crystal & symmetry & system & method & remark & result \\
\hline
ZrHg2Al5 & Pmma & - & r2SCAN & - & volume 19.3 Å³/atom \\
SrZnO$_2$ & #62 & bands: hse06, direction: fastest, kelvin: 300, field: 100, length: 50 & ensemble Monte Carlo (on r2SCAN's valleys corrected by HSE06) & - & mean velocity of electrons over their first 50 nm at 100 kV/cm 0.85 10⁷ cm/s; electron mobility along the field by Monte Carlo 140 cm²/(V s) \\
Hf$_{26}$Fe & #197 & - & r2SCAN & the magnetic order is undecided & largest atomic moment 0.06 μB; magnetisation 0.00 T; size of the spin polarisation at Fermi level 0.00 %; lead of parallel spins over the best other order 0.0 meV per magnetic atom \\
La$_6$Zn$_2$O$_6$Te$_2$Se$_3$ & #44 & (001) face, another cut & r2SCAN & may be polar & surface energy 1.47 J/m2 \\
Hf$_4$Pb$_2$C$_3$ & #166 & - & r2SCAN & - & density 12.26 g/cm³; energy above competing phases 51 meV/atom; cohesive energy 6.77 eV/atom; states at Fermi level 0.48 per eV per atom \\
BeSi$_4$Te & #156 & (10$\bar{1}$0) face & r2SCAN+rVV10 & may be polar & surface energy 1.22 J/m2 \\
hexagonal ZnS & - & (10$\bar{1}$0) face & r2SCAN+rVV10 & - & surface energy 0.64 J/m2 \\
InAsS & P3m1 & - & optB86b-vdW & - & volume 25.6 Å³/atom \\